{"compound": "SiI2OC(CH3)(CHC(CH3)(O)) adsorbed on Sc/Si-terminated ScSi(010) (axes c < a < b)", "method": "rev-vdW-DF2", "longest Si-I bond length within the adsorbate [Å]": 2.79}